Crystal; Symmetry; System; Functional; Result; experiment
HfCdSi2O7; C2, monoclinic; -; G0W0+BSE; "reflectance at 589 nm 8.624 %; refractive index n (λ = 589 nm) 1.831"; -
VSc3O6; R3, rhombohedral; -; MS-B86bl; "reflectance at 589 nm 17.04 %; refractive index n (λ = 589 nm) 2.406; k (589 nm) 0.024; refractive index n (λ = 193 nm) 2.560; k (193 nm) 1.264"; -
Ta5Nb3; P4/mmm, tetragonal; on the lattice of V3Ta5; r2SCAN-L; "reflectance at 589 nm 52.74 %; refractive index n (λ = 589 nm) 2.340; refractive index n (λ = 193 nm) 1.344; k (193 nm) 3.513"; -
Zn4PbS5; I4/mmm, tetragonal; -; DFT-r2SCAN; "reflectance at 589 nm 36.75 %; refractive index n (λ = 589 nm) 3.983; k (589 nm) 0.599; refractive index n (λ = 193 nm) 1.656; k (193 nm) 2.091"; -
Hf5TaSiC3; P3m1; -; DFT-PBEsol; "reflectance at 589 nm 54.70 %; refractive index n (λ = 589 nm) 3.202; refractive index n (λ = 193 nm) 1.583"; -
1T-TiSe2; P-3m1; +0.75% uniaxial strain along [1-100]; DFT (LDA); "reflectance at 589 nm 29.57 %; refractive index n (λ = 589 nm) 2.240; k (589 nm) 1.491; refractive index n (λ = 193 nm) 1.025; k (193 nm) 1.415"; unstrained TiSe2 (P-3m1): refractive index = 5.92
Sb; P4/mmm, tetragonal; -; DFT-PBEsol; "reflectance at 589 nm 95.18 %; k (589 nm) 5.744"; -
GaIn3As3P; P4/mmm, tetragonal; -; BEEF-vdW; "reflectance at 589 nm 66.53 %; refractive index n (λ = 589 nm) 4.082; k (589 nm) 4.791; refractive index n (λ = 193 nm) 1.285; k (193 nm) 1.913"; -